Calculated properties

compound, space group, system, theory, remark, result
Hf3Zr2S3Se7, P3m1, +0.75% biaxial strain in the (0001) plane, r2SCAN+D3(BJ), -, lattice constant a 3.756 Å; lattice constant c 30.38 Å; density 6.117 g/cm³; mean distance to the nearest neighbour 2.640 Å; shortest distance from Hf to its first shell of neighbours 2.556 Å; longest distance from Hf to its first shell of neighbours 2.682 Å
Mg2STe, P3m1, +1.2% biaxial strain in the (11-20) plane, DFT (PBE), -, computed band gap 1.4 eV
Bi2RuFeO6, R3, -1% biaxial strain in the (11-20) plane, DFT (PBEsol), -, lattice constant c 13.16 Å; density 9.280 g/cm³; mean distance to the nearest neighbour 2.063 Å; shortest distance from Bi to its first shell of neighbours 2.341 Å; longest distance from Bi to its first shell of neighbours 2.446 Å; strain normal to the (11-20) plane 1.159 %
vacancy-ordered double perovskite Rb2TiCl6, Fm-3m, -, PET-OMAD-S (machine-learned potential), -, lowest optical phonon at the zone centre (negative if imaginary) 40.49 cm⁻¹
NbTaSi4 (niobium tantalum silicide), F222, -, rSCAN, -, density of states within about 0.2 eV of the Fermi level 0.278 states/eV per atom
stannite Ag2CdSnS4, -, -, PBEsol+D3, -, volume 23 Å³/atom
MnNi2O3 (manganese nickel oxide), P-3m1, -, CHGNet 0.3.0 (machine-learned potential), -, lowest optical phonon at the zone centre (negative if imaginary) 99.90 cm⁻¹
KScRu2O6 (potassium scandium ruthenium oxide), Amm2, -, MACE-MPA-0 (machine-learned potential), without LO-TO splitting, highest zone-center phonon frequency 682 cm-1